| formula | space group | theory | result |
|---|---|---|---|
| tungsten digermanide | P6222, no. 180 | DFT-r2SCAN | net magnetic moment 0.00 μB per atom |
| YMoN2 | Pnma, no. 62 | Boltzmann equation in r²SCAN | share of the lattice thermal conductivity that is tunnelling between modes at 300 K by the Boltzmann equation in r2SCAN 1.00 %; mean width of the phonons, as a share of their frequency, at 300 K by the Boltzmann equation in r2SCAN 0.50 % |
| Ni4AlSi3 | R3, no. 146 | DFT-r2SCAN | shear modulus 77 GPa; Young's modulus 204 GPa |
| Mg2GeSiN4 | I-42m, no. 121 | DFT-HSE06 | computed band gap 3.55 eV |